compound, case, theory, remark, solution energy (taking up corundum and giving off monoclinic ZrO2) [eV per Al]
a free-standing (111) film of 6 cation layers cut from polar orthorhombic (Pca21) ZrO2, "polar axis c, with 1 × (OH⁻ added on the positive face and H⁺ added on the negative face), doped with 2 Al for Zr and 1 O vacancy per 46 Å² cell, dopants in the outermost cation layer at the polarization's positive face", one-shot HSE06 on r2SCAN+rVV10 orbitals and geometries, not checked against measurements; includes a lasting rearrangement of the host, 0.432